First-principles data

NiPtO3 in R-3, no. 148 by DFT-PBEsol (remark: not the ground state) -> electron effective mass 2.58 m0
ordered In0.25Al0.75P0.5Sb0.5 in P3m1, no. 156 by DFT-PBEsol (remark: doubtful: the gap is so narrow that the bands may be inverted) -> electron effective mass 0.21 m0
Sn2O3 in C2/m, no. 12, sheet, thickness of 2 layers by r²SCAN+D3(BJ) -> electron effective mass 0.50 m0
K2CdCl4 in C2/m, no. 12 by r²SCAN+D3(BJ) (remark: doubtful: it relaxed to a cell whose proportions differ from the given one's by over 8%) -> electron effective mass 0.46 m0